Computed values

Q: What does r2SCAN give for Mn_i diffusion in cubic Y2O3 (path: the lowest for long-range travel, charge +2) (remark: a rival form or path lies close; not checked against measurements)?
A: The migration volume (positive if pressure raises the barrier) is -0.8 Å³.

Q: What does HSE06 give for V_P-mediated As_P diffusion in zinc-blende GaP [F-43m] (path: the lowest for long-range travel, charge -1) (remark: a rival form or path lies close; not checked against measurements)?
A: The migration volume (positive if pressure raises the barrier) is 7.8 Å³, the slope of the migration barrier with tensile biaxial strain in the (001) plane (minimum over orientations) is -162 meV/%, the slope of the migration barrier with tensile biaxial strain in the (001) plane (maximum over orientations) is 120 meV/%, the slope of the migration barrier with tensile strain under uniaxial stress along [110] (minimum over orientations) is -119 meV/% and the slope of the migration barrier with tensile strain under uniaxial stress along [110] (maximum over orientations) is 113 meV/%.

Task: estimate the RPBE result for V_Ag-mediated In_Ag diffusion in fcc Ag (path: the lowest for long-range travel) (remark: a rival form or path lies close; the same calculation in PBEsol missed its lab check).
Answer: migration volume (positive if pressure raises the barrier) 3.7 Å³, slope of the migration barrier with tensile biaxial strain in the (111) plane (minimum over orientations) -23 meV/%, slope of the migration barrier with tensile biaxial strain in the (111) plane (maximum over orientations) -17 meV/%, slope of the migration barrier with tensile strain under uniaxial stress along [100] (minimum over orientations) -46 meV/% and slope of the migration barrier with tensile strain under uniaxial stress along [100] (maximum over orientations) 19 meV/%

Q: What does HSE06 give for Cu_i diffusion in cubic CdTe (path: the lowest for long-range travel, charge +1) (remark: a rival form or path lies close; not checked against measurements)?
A: The migration volume (positive if pressure raises the barrier) is -4.2 Å³, the slope of the migration barrier with tensile biaxial strain in the (001) plane (minimum over orientations) is 5 meV/%, the slope of the migration barrier with tensile biaxial strain in the (001) plane (maximum over orientations) is 9 meV/%, the slope of the migration barrier with tensile strain under uniaxial stress along [110] (minimum over orientations) is -8 meV/% and the slope of the migration barrier with tensile strain under uniaxial stress along [110] (maximum over orientations) is 13 meV/%.